1. (110) monoclinic cobalt monogermanide surface, 7.1 Å film: DFT-PBE N(E) within ~0.2 eV of EF 0.767 states/eV per atom
2. PtAu, film, in (110) orientation,, about 12 Å thick ({100} on the underlying cubic axes): PW91 N(E) within ~0.2 eV of EF 0.934 states/eV per atom
3. (100) IrPtO4 surface (P-42_1m), 6.9 Å film: DFT-PBEsol N(E) within ~0.2 eV of EF 0.817 states/eV per atom
4. hafnium nitride (P6_3/mmc): rev-vdW-DF2 N(E) within ~0.2 eV of EF 0.257 states/eV per atom